cubic ordered Mg0.75Hg0.25Se (space group No. 215) / r2SCAN+rVV10 and r2SCAN (remark: signs depend on the cell's orientation) / piezoelectric matrix element d14 (strain-charge form) 11.6 pC/N
rhombohedral Cu6Zn3As4S12 (space group No. 146) / DFT (r2SCAN) (remark: signs depend on the cell's orientation) / piezoelectric matrix element d11 (strain-charge form) -0.2 pC/N / piezoelectric matrix element d14 (strain-charge form) 0.3 pC/N / piezoelectric matrix element d15 (strain-charge form) -1.4 pC/N / piezoelectric matrix element d22 (strain-charge form) -0.7 pC/N / piezoelectric matrix element d31 (strain-charge form) -0.9 pC/N / piezoelectric matrix element d33 (strain-charge form) 0.6 pC/N
tetragonal ordered CdSe0.5S0.5 (space group No. 115) / r2SCAN+rVV10 and r2SCAN (remark: signs depend on the cell's orientation) / piezoelectric matrix element d15 (strain-charge form) 12.1 pC/N / piezoelectric matrix element d31 (strain-charge form) 6.0 pC/N
tetragonal MnSnRuO6 (space group No. 102) / PBEsol+U (remark: signs depend on the cell's orientation) / piezoelectric matrix element d15 (strain-charge form) -1.6 pC/N / piezoelectric matrix element d31 (strain-charge form) -0.2 pC/N / piezoelectric matrix element d33 (strain-charge form) -0.2 pC/N
monoclinic AgZn3(CO3)4 (space group No. 5) / r2SCAN and HSE06 (remark: signs depend on the cell's orientation) / piezoelectric matrix element d34 (strain-charge form) 5.1 pC/N / piezoelectric matrix element d36 (strain-charge form) -1.2 pC/N
hexagonal WMoSeS3 (space group No. 187) / r2SCAN+rVV10 and r2SCAN (remark: signs depend on the cell's orientation) / piezoelectric matrix element d22 (strain-charge form) 0.5 pC/N
tetragonal NiIrSbO6 (space group No. 102) / r2SCAN+U and HSE06 (remark: signs depend on the cell's orientation) / piezoelectric matrix element d15 (strain-charge form) -1.4 pC/N / piezoelectric matrix element d31 (strain-charge form) -0.2 pC/N / piezoelectric matrix element d33 (strain-charge form) 0.5 pC/N
monoclinic AgZnAsS3 (space group No. 9) / DFT (r2SCAN) (remark: signs depend on the cell's orientation) / piezoelectric matrix element d31 (strain-charge form) -1.0 pC/N / piezoelectric matrix element d32 (strain-charge form) 2.3 pC/N / piezoelectric matrix element d33 (strain-charge form) 6.0 pC/N / piezoelectric matrix element d35 (strain-charge form) 4.8 pC/N
triclinic Zn2MnSbO6 (space group No. 1) / r2SCAN+U and HSE06 (remark: signs depend on the cell's orientation) / piezoelectric matrix element d11 (strain-charge form) 0.6 pC/N / piezoelectric matrix element d12 (strain-charge form) 0.1 pC/N / piezoelectric matrix element d13 (strain-charge form) 0.0 pC/N / piezoelectric matrix element d14 (strain-charge form) 0.3 pC/N / piezoelectric matrix element d15 (strain-charge form) 5.9 pC/N / piezoelectric matrix element d16 (strain-charge form) 1.5 pC/N
monetite (CaHPO4) (space group No. 1) / DFT (r2SCAN) (remark: signs depend on the cell's orientation) / piezoelectric matrix element d31 (strain-charge form) -0.4 pC/N / piezoelectric matrix element d32 (strain-charge form) 0.1 pC/N / piezoelectric matrix element d33 (strain-charge form) 2.4 pC/N / piezoelectric matrix element d34 (strain-charge form) -0.1 pC/N / piezoelectric matrix element d35 (strain-charge form) -0.7 pC/N / piezoelectric matrix element d36 (strain-charge form) -1.1 pC/N
trigonal RhSeF (space group No. 156) / r2SCAN+rVV10 and r2SCAN (remark: signs depend on the cell's orientation) / piezoelectric matrix element d15 (strain-charge form) 2.6 pC/N / piezoelectric matrix element d22 (strain-charge form) 0.8 pC/N / piezoelectric matrix element d31 (strain-charge form) -1.9 pC/N / piezoelectric matrix element d33 (strain-charge form) -6.2 pC/N
Y4MnOSe6 (space group P63mc) / r2SCAN and PBEsol+U (remark: signs depend on the cell's orientation) / piezoelectric matrix element d15 (strain-charge form) -16.3 pC/N / piezoelectric matrix element d31 (strain-charge form) -0.1 pC/N / piezoelectric matrix element d33 (strain-charge form) -1.1 pC/N
orthorhombic Lu5Y3O12 (space group No. 24) / DFT (r2SCAN) (remark: signs depend on the cell's orientation) / piezoelectric matrix element d14 (strain-charge form) 0.1 pC/N / piezoelectric matrix element d25 (strain-charge form) 0.1 pC/N / piezoelectric matrix element d36 (strain-charge form) 0.3 pC/N
tetragonal CrTiSbO6 (space group No. 102) / r2SCAN+U and HSE06 (remark: signs depend on the cell's orientation) / piezoelectric matrix element d15 (strain-charge form) -4.1 pC/N / piezoelectric matrix element d31 (strain-charge form) -1.5 pC/N / piezoelectric matrix element d33 (strain-charge form) 1.3 pC/N
SrB4S7 (space group Pmn21) / DFT (r2SCAN) (remark: signs depend on the cell's orientation) / piezoelectric matrix element d15 (strain-charge form) 0.8 pC/N / piezoelectric matrix element d24 (strain-charge form) 0.5 pC/N / piezoelectric matrix element d31 (strain-charge form) -0.3 pC/N / piezoelectric matrix element d32 (strain-charge form) -0.2 pC/N / piezoelectric matrix element d33 (strain-charge form) 1.2 pC/N
rhombohedral Bi2NiGaO6 (space group No. 146) / r2SCAN+U and HSE06 (remark: signs depend on the cell's orientation) / piezoelectric matrix element d11 (strain-charge form) 0.4 pC/N / piezoelectric matrix element d14 (strain-charge form) -2.6 pC/N / piezoelectric matrix element d15 (strain-charge form) 21.1 pC/N / piezoelectric matrix element d22 (strain-charge form) 6.0 pC/N / piezoelectric matrix element d31 (strain-charge form) 2.5 pC/N / piezoelectric matrix element d33 (strain-charge form) 10.1 pC/N
CsSb (space group P212121) / r2SCAN+rVV10 and r2SCAN (remark: signs depend on the cell's orientation) / piezoelectric matrix element d14 (strain-charge form) 10.6 pC/N / piezoelectric matrix element d25 (strain-charge form) 19.6 pC/N / piezoelectric matrix element d36 (strain-charge form) -3.4 pC/N
nickelaustinite CaNi(AsO4)(OH) / r2SCAN+U and HSE06 (remark: signs depend on the cell's orientation) / piezoelectric matrix element d14 (strain-charge form) -0.9 pC/N / piezoelectric matrix element d25 (strain-charge form) 0.7 pC/N / piezoelectric matrix element d36 (strain-charge form) -1.3 pC/N
orthorhombic La2Hf2O7 (space group No. 36) / DFT (r2SCAN) (remark: signs depend on the cell's orientation) / piezoelectric matrix element d15 (strain-charge form) 1.3 pC/N / piezoelectric matrix element d24 (strain-charge form) 17.8 pC/N / piezoelectric matrix element d31 (strain-charge form) -7.1 pC/N / piezoelectric matrix element d32 (strain-charge form) 26.8 pC/N / piezoelectric matrix element d33 (strain-charge form) 3.8 pC/N
CdBe2Se3 (space group Fdd2) / DFT (r2SCAN) (remark: signs depend on the cell's orientation) / piezoelectric matrix element d15 (strain-charge form) 1.4 pC/N / piezoelectric matrix element d24 (strain-charge form) 0.0 pC/N / piezoelectric matrix element d31 (strain-charge form) 0.2 pC/N / piezoelectric matrix element d32 (strain-charge form) -0.4 pC/N / piezoelectric matrix element d33 (strain-charge form) 0.2 pC/N
trigonal Y2In2SeS3 (space group No. 156) / r2SCAN+rVV10 and r2SCAN (remark: signs depend on the cell's orientation) / piezoelectric matrix element d15 (strain-charge form) -6.7 pC/N / piezoelectric matrix element d22 (strain-charge form) -1.5 pC/N / piezoelectric matrix element d31 (strain-charge form) -2.1 pC/N / piezoelectric matrix element d33 (strain-charge form) -11.6 pC/N
cubic ZnCoFe4O8 (space group No. 216) / r2SCAN+U and HSE06 (remark: signs depend on the cell's orientation) / piezoelectric matrix element d14 (strain-charge form) -0.2 pC/N
triclinic V3S5 (space group No. 1) / r2SCAN+U and PBEsol+U (remark: signs depend on the cell's orientation) / piezoelectric matrix element d21 (strain-charge form) 0.3 pC/N / piezoelectric matrix element d22 (strain-charge form) -12.9 pC/N / piezoelectric matrix element d23 (strain-charge form) 3.7 pC/N / piezoelectric matrix element d24 (strain-charge form) 4.3 pC/N / piezoelectric matrix element d25 (strain-charge form) -1.9 pC/N / piezoelectric matrix element d26 (strain-charge form) -2.0 pC/N
tetragonal SnNbMoO6 (space group No. 102) / r2SCAN+U and HSE06 (remark: signs depend on the cell's orientation) / piezoelectric matrix element d15 (strain-charge form) 5.7 pC/N / piezoelectric matrix element d31 (strain-charge form) 1.4 pC/N / piezoelectric matrix element d33 (strain-charge form) -0.9 pC/N
YWO4 (space group C2) / r2SCAN+U and HSE06 (remark: signs depend on the cell's orientation) / piezoelectric matrix element d14 (strain-charge form) -13.2 pC/N / piezoelectric matrix element d16 (strain-charge form) 6.0 pC/N / piezoelectric matrix element d21 (strain-charge form) 2.9 pC/N / piezoelectric matrix element d22 (strain-charge form) 0.9 pC/N / piezoelectric matrix element d23 (strain-charge form) -2.0 pC/N / piezoelectric matrix element d25 (strain-charge form) 0.3 pC/N
hexagonal InGaS3 (space group No. 169) / DFT (r2SCAN) (remark: signs depend on the cell's orientation) / piezoelectric matrix element d14 (strain-charge form) -0.4 pC/N / piezoelectric matrix element d15 (strain-charge form) 1.6 pC/N / piezoelectric matrix element d31 (strain-charge form) 0.4 pC/N / piezoelectric matrix element d33 (strain-charge form) -1.2 pC/N
layered perovskite La2Ti2O7 (space group No. 4) / DFT (r2SCAN) (remark: signs depend on the cell's orientation) / piezoelectric matrix element d14 (strain-charge form) -4.4 pC/N / piezoelectric matrix element d16 (strain-charge form) -8.3 pC/N / piezoelectric matrix element d21 (strain-charge form) 2.8 pC/N / piezoelectric matrix element d22 (strain-charge form) -21.7 pC/N / piezoelectric matrix element d23 (strain-charge form) 6.7 pC/N / piezoelectric matrix element d25 (strain-charge form) -0.9 pC/N
monoclinic NaYP2O7 (space group No. 4) / DFT (r2SCAN) (remark: signs depend on the cell's orientation) / piezoelectric matrix element d34 (strain-charge form) 0.2 pC/N / piezoelectric matrix element d36 (strain-charge form) 3.3 pC/N
SrAl12O19 (space group P63mc) / DFT (r2SCAN) (remark: signs depend on the cell's orientation) / piezoelectric matrix element d15 (strain-charge form) -0.3 pC/N / piezoelectric matrix element d31 (strain-charge form) -0.7 pC/N / piezoelectric matrix element d33 (strain-charge form) 3.9 pC/N
triclinic NiAsO3 (space group No. 1) / r2SCAN+U and HSE06 (remark: signs depend on the cell's orientation) / piezoelectric matrix element d21 (strain-charge form) 3.5 pC/N / piezoelectric matrix element d22 (strain-charge form) 1.4 pC/N / piezoelectric matrix element d23 (strain-charge form) -4.5 pC/N / piezoelectric matrix element d24 (strain-charge form) -14.0 pC/N / piezoelectric matrix element d25 (strain-charge form) 3.1 pC/N / piezoelectric matrix element d26 (strain-charge form) 8.3 pC/N
hexagonal La4NS3Cl3 (space group No. 186) / DFT (r2SCAN) (remark: signs depend on the cell's orientation) / piezoelectric matrix element d15 (strain-charge form) 8.2 pC/N / piezoelectric matrix element d31 (strain-charge form) 1.9 pC/N / piezoelectric matrix element d33 (strain-charge form) -4.3 pC/N
tetragonal SrCaZn2F8 (space group No. 82) / DFT (r2SCAN) (remark: signs depend on the cell's orientation) / piezoelectric matrix element d14 (strain-charge form) -3.4 pC/N / piezoelectric matrix element d15 (strain-charge form) -7.4 pC/N / piezoelectric matrix element d31 (strain-charge form) 0.4 pC/N / piezoelectric matrix element d36 (strain-charge form) -5.4 pC/N